Calculated properties

formula; symmetry; system; functional; remark; surface energy per unit area [J m⁻²]
Na3SbO; No. 1; (001) surface plane; DFT-r2SCAN; may be polar; 0.35
Nb4CN3; No. 187; (21-30) surface plane; DFT-r2SCAN; -; 2.85
SiB2S; No. 122; (001) surface plane; DFT-r2SCAN; may be polar; 1.52
CuPb2Bi2; P4bm; (001) surface; DFT-r2SCAN; -; 0.31
CaAg2V4O12; P4/nbm; (101) surface; DFT-r2SCAN; -; 0.60
YInS3; No. 62; (021) surface plane; DFT-r2SCAN; -; 0.65
CaFe4Pt2; P42/mnm; (100) surface; DFT-r2SCAN; -; 1.69
RbScTeSe; No. 160; (10-11) surface plane; r2SCAN+rVV10; -; 0.48
BaAu; No. 63; (111) surface plane; DFT-r2SCAN; -; 0.47
NiAl2GeO6; No. 33; (011) surface plane; r2SCAN+U; -; 1.54
ThSnTe3; No. 62; (001) surface plane; r2SCAN+rVV10; -; 0.14
GdAgHg7Cd3Te4Se8; No. 1; (2-10) surface plane; r2SCAN+rVV10; -; 0.29
Ni4SnGe; Pmn21; (103) surface, no spin; DFT-r2SCAN; -; 1.33
Bi3B4Br5; P1; (11-1) surface; r2SCAN+rVV10; perhaps lowered by a distortion; 0.26
CsCl-type RhAl; -; (210) surface plane; DFT-r2SCAN; -; 2.36
GdO; No. 194; (10-10) surface plane; r2SCAN+rVV10; -; 1.40
MgZrS2; P63/mmc; (0001) surface; DFT-r2SCAN; may be polar; 1.45
Mg3Ga3N5; No. 10; (001) surface plane; DFT-r2SCAN; -; 0.71
SrLaMgTaO6; Pc; (11-3) surface; DFT-r2SCAN; -; 1.39
Li3LaAs2; No. 31; (110) surface plane; DFT-r2SCAN; -; 0.63
clinopyroxene MgGeO3; -; (130) surface plane; DFT-r2SCAN; -; 1.13
In3BiTe; No. 11; (10-2) surface plane; r2SCAN+rVV10; perhaps lowered by a distortion; 0.35
ZnGaAl2SiN5; P21; (10-2) surface; DFT-r2SCAN; -; 2.01
monoclinic BaCO3; -; (110) surface plane; DFT-r2SCAN; -; 0.36
Be2SnSiAs4; I-4; (110) surface; DFT-r2SCAN; -; 0.89
LiCaAlN2; No. 14; (102) surface plane; DFT-r2SCAN; -; 1.24
Mn2Ru3Si; No. 71; (010) surface plane; DFT-r2SCAN; -; 2.43
ThRuInH2; No. 194; (0001) surface plane; DFT-PBEsol; -; 1.23
WCd7As16; No. 23; (101) surface plane; r2SCAN+rVV10; may be polar; 0.59
Ni2Mn2Th5N9; No. 71; (019) surface plane; r2SCAN+rVV10; -; 1.81
KBa2CuB12Se2; No. 20; (100) surface plane; DFT-r2SCAN; may be polar; 0.75
Ti4CoBe3; No. 166; (01-15) surface plane; DFT-r2SCAN; -; 2.42